Calculated properties

Calculations on rhombohedral GaSnSe [R-3m, #166] with r2SCAN+rVV10 yield an ε″ (interband, 0.5 eV) of 8.9, an ε″ (interband, 0.75 eV) of 8.7, an ε″ (interband, 1 eV) of 4.5, an ε″ (interband, 1.25 eV) of 2.3, an ε″ (interband, 1.5 eV) of 2.6 and an ε″ (interband, 2 eV) of 5.4.
Calculations on tetragonal NbMn₃Pd₁₂ [P4/mmm, #123] with r2SCAN yield an electric field gradient Vzz at Nb of -0.92 ×10²¹ V/m², an EFG asymmetry parameter η at the Nb site of 0.00, a magnitude of CQ(Nb) of 7.11 MHz and a position of the highest-frequency peak in the niobium NQR spectrum of 1.19 MHz.
With r2SCAN, we obtain for orthorhombic Co₂Rh₃Pt₂ [Cmmm, #65] a mean net atomic charge of Co from Bader analysis of 0.52 e, a mean net atomic charge of Rh from Bader analysis of -0.13 e and a mean net atomic charge of Pt from Bader analysis of -0.32 e.
Calculations on orthorhombic Pd₆CuZn₅ [Cmmm, #65] with r2SCAN yield a cell volume per atom of 14 Å3/atom.